DFT results

Crystal, Symmetry, Functional, Remark, "E_mix (ref. YZr2Rh3 and YZr2Pt3, both P4/mmm) [meV/atom]"
Y2Zr4Pt5Rh, "I4/mmm, no. 139", PET-MAD-S 1.6 (machine-learned potential), doubtful: the cell and its end members may not have kept one structure, -11.34